Simulation summary

hexagonal VW<sub>2</sub>N<sub>3</sub> in P-62c was studied in SCAN+rVV10 (remark: doubtful: it includes the strain energy of another functional's geometry), where its mixing enthalpy with respect to P-6m2 WN and P-6m2 VN equals -82.87 meV/atom.
hexagonal VWN<sub>2</sub> in P-62m was studied in LDA (remark: doubtful: the cell and its end members may not have kept one structure), where its mixing enthalpy with respect to P-6m2 WN and P-6m2 VN equals -105.5 meV/atom.